low-density a-InGaZnO₄ (ρ = 5.53 g/cm³), Zn atom (bonded to 4 O; 3.03 Å from the defect) at interstitial H (charge +1; as a hydroxyl; nearest metals Zn at 2.5 Å, Ga at 2.5 Å, Zn at 2.5 Å, Ga at 2.7 Å and Zn at 3.0 Å) by LAK on r2SCAN geometries (remark: such values missed their lab check; a learned potential made the glass) => ⁶⁷Zn quadrupolar coupling constant C_Q 20.2 MHz